Calculated properties

crystal, space group, system, functional, electron affinity [eV]
ordered Ba₀.₅Sr₀.₅F₂, "P4/nmm, #129", "(100) face, 4.2 Å thick film", PBE, 1.04
ordered CdS₀.₅Se₀.₅, "P3m1, #156", "(112̄0) face, 8.4 Å thick film", PBEsol, 4.27